Computed values

formula & symmetry & case & method & remark & theoretical band gap [eV] \\
\hline
Nb$_3$VRh$_4$In$_2$ & #38 & - & DFT-r2SCAN & - & 0.00 \\
K2NaCrF6 & Fm-3m & - & DFT-r2SCAN & - & 3.62 \\
Sc$_4$Pd$_2$CuIn(10$\bar{1}$0) surface & #166 & 4.1 Å thick layer & DFT-PBEsol & - & 0.00 \\
TiVSi$_4$ & #12 & - & DFT-HSE06 & - & 0.00 \\
HfZrTiN$_2$ & #8 & - & r2SCAN+rVV10 & - & 0.00 \\
SrIr2Ge2 & I4/mmm & - & DFT-HSE06 & - & 0.00 \\
Cu2Ru3O8 & C2/m & (100) surface, 4.7 Å film & DFT (LDA) & - & 0.00 \\
AgSnCl$_3$(0001) surface & #148 & 12.0 Å thick layer & MGGAC & - & 3.56 \\
CaTi$_2$In$_2$Ga$_2$ & #44 & - & DFT (LDA) & - & 0.00 \\
BiSbTe$_3$ & #160 & 2D form, 2-layer slab & r2SCAN+D3(BJ) & - & 0.72 \\
Hf$_8$Sn & #139 & - & HISS & - & 0.00 \\
AgBS$_2$ & - & thin film exposing the (001) face, ≈9-Å-thick layer with the outermost S substituted by Te, indices in the ordered crystal's lattice basis & DFT-HSE06 & - & 2.37 \\
Pt$_2$Ag(0001) surface & #164 & 14.0 Å thick layer & HISS & - & 0.00 \\
ordered MnAsSe$_{2.5}$S$_{1.5}$ & #1 & - & PBEsol+DMFT & - & 0.00 \\
CsNiBr$_3$(11$\bar{2}$0) surface & #194 & 14.8 Å thick layer & DFT-HSE06 & - & 3.21 \\
Hf$_3$Ti$_2$C$_2$N$_3$(010) surface & #44 & 6.7 Å thick layer & HSE12 & - & 0.00 \\
Sc2Hf3Co2 & P-1 & - & HSE12 & - & 0.00 \\
CoSb$_2$O$_3$Br$_2$ & #2 & - & HISS & not the ground state & 3.90 \\
FeCo5Al6 & Cmmm & (010) surface, 18.0 Å film & DFT-r2SCAN & - & 0.00 \\
Y$_4$Cu$_3$Zn & #123 & - & r2SCAN+rVV10 & - & 0.00 \\
FeRhAl$_2$(110) surface & #123 & 6.2 Å thick layer & PBEsol+DMFT & - & 0.00 \\
NaCu$_4$Se$_4$ & #164 & - & AM05 & - & 0.00 \\
Sn$_5$GeSe$_6$(010) surface & #12 & 12.5 Å thick layer & DFT-HSE06 & - & 1.12 \\
Ti$_4$SnN$_2$O & #187 & - & HISS & - & 0.00 \\